First-principles data

At the r²SCAN level, CrCoH (Pmma) shows a product of resistivity and electron mean free path along the least favourable axis of 26.5 ×10⁻¹⁶ Ω m².
At the r²SCAN level, orthorhombic Ca3Ni3In (No. 63) shows a CIE 1976 lightness of 79, a CIELAB a* of 1, a CIE b* of 2 and a chroma in the CIE L*a*b* colour space of 2.
At the r²SCAN level, monoclinic Ca2Cr2N3 (No. 12) shows a magnetic moment of 0.00 Bohr magnetons per atom.
According to r²SCAN, monoclinic Ba3CaAg2 (No. 12) has a magnetisation μ0M of 0.028 T and a spin polarisation at the Fermi level of -8 %.